{"compound": "Tb3IrTe2", "space_group": "C2/m", "method": "r²SCAN", "formation enthalpy [eV atom⁻¹]": -1.4}